Calculated properties

[r²SCAN] tetragonal CuZr3 (space group P4/mmm), (100) facet, terminated by a half-occupied layer of Zr, with ZrCu beneath: E_surf = 1.99 J m⁻²